Calculated properties

| compound | space group | case | method | γ_surf [J/m²] |
|---|---|---|---|---|
| (011) CuF12Pt2 surface | No. 2 | top layer F, then F and F | r2SCAN+rVV10 | 0.39 |
| LaFe2Al8 | Pbam | (010) surface, ending in Al over LaAl | DFT (r2SCAN) | 1.51 |
| Ag6MnF12 | R-3 | (10-11) surface, ending in F over Ag, F and Ag | DFT (r2SCAN) | 0.35 |
| Ba2P7Cl | P21/m | (010) surface, ending in half a plane of P over P, Ba2P3Cl, P, 2 P and P | r2SCAN+rVV10 | 0.44 |
| (010) CdSeTeZn surface | No. 9 | top layer CdTe, then ZnSe | r2SCAN+rVV10 | 0.44 |
| (100) Ga4MgPt2Sc surface | No. 38 | top layer a half layer of MgPt, then Ga | DFT (r2SCAN) | 1.46 |
| (100) CaPtSi surface | No. 14 | top layer Ca, then Si | DFT (r2SCAN) | 0.81 |
| (100) NbRh surface | No. 10 | top layer a half layer of Rh, then NbRh | DFT (r2SCAN) | 2.39 |
| (111) triclinic P4Ru surface | - | top layer P, then P and Ru | DFT (r2SCAN) | 1.24 |
| MgCN2 | R-3m | (11-20) surface, ending in MgCN2 over MgCN2 | DFT (r2SCAN) | 0.80 |
| In2GeS4 | C2/m | (201) surface, ending in S over S and In | DFT (r2SCAN) | 0.16 |
| (010) BaO4 surface | No. 14 | top layer O, then O and Ba | DFT (r2SCAN) | 0.26 |